According to r2SCAN+rVV10, PbTiO3 (space group R-3) has an average self-force constant of Pb of 151 N/m, an average self-force constant of Ti of 310 N/m and an average self-force constant of O of 189 N/m.
According to DFT (r2SCAN), BeN2Sn (space group I-42d) has an average self-force constant of Be of 174 N/m, an average self-force constant of Sn of 387 N/m and an average self-force constant of N of 275 N/m.
At the DFT (r2SCAN) level, Bi2MgHfO6 (space group R3) shows an average self-force constant of Bi of 184 N/m, an average self-force constant of Mg of 148 N/m, an average self-force constant of Hf of 381 N/m and an average self-force constant of O of 163 N/m.
At the r2SCAN+U level, Mn2O8Pd3 (space group C2/m) shows an average self-force constant of Mn of 131 N/m, an average self-force constant of Pd of 592 N/m and an average self-force constant of O of 214 N/m.
According to DFT (r2SCAN), Mg7SiN6 (space group Ibam) has an average self-force constant of Mg of 166 N/m, an average self-force constant of Si of 548 N/m and an average self-force constant of N of 247 N/m.
According to r2SCAN+U, F4MnRb (space group P2_1/c) has an average self-force constant of Rb of 39 N/m, an average self-force constant of Mn of 415 N/m and an average self-force constant of F of 116 N/m.
According to DFT (r2SCAN), SrAgScS3 (space group P21/m) has an average self-force constant of Ag of 84 N/m, an average self-force constant of Sr of 65 N/m, an average self-force constant of Sc of 114 N/m and an average self-force constant of S of 100 N/m.
At the DFT (r2SCAN) level, F4KSm (space group Pnma) shows an average self-force constant of K of 57 N/m, an average self-force constant of Sm of 263 N/m and an average self-force constant of F of 93 N/m.
According to DFT (r2SCAN), Chevrel-phase Mo6S8Sr has an average self-force constant of Sr of 54 N/m, an average self-force constant of Mo of 289 N/m and an average self-force constant of S of 146 N/m.
At the DFT (r2SCAN) level, KSnPS4 (space group P21/c) shows an average self-force constant of K of 19 N/m, an average self-force constant of Sn of 70 N/m, an average self-force constant of P of 365 N/m and an average self-force constant of S of 134 N/m.
At the r2SCAN+rVV10 level, As2Cs2Ga2O (space group C2/m) shows an average self-force constant of Cs of 39 N/m, an average self-force constant of Ga of 169 N/m, an average self-force constant of As of 122 N/m and an average self-force constant of O of 147 N/m.
At the DFT (r2SCAN) level, GaH2Rb (space group Pnma) shows an average self-force constant of Rb of 28 N/m, an average self-force constant of Ga of 178 N/m and an average self-force constant of H of 62 N/m.